{"compound": "trigonal Li2ClBr", "space_group": "P3m1, #156", "system": "neutral Li interstitial (Li(i)), 36-atom supercell, referenced to the pure elements", "method": "DFT-PBEsol", "ΔEf [eV]": 1.69}